Calculations on H at the Σ5 (310)[001] symmetric tilt grain boundary in fcc Rh (most stable site, one solute atom per 0.91 nm²) with DFT-r2SCAN yield a d_min(H-Rh) at the H solute of 1.84 Å, a Bader charge of the H solute of -0.12 e and a Voronoi volume of the H solute of 9.3 Å³.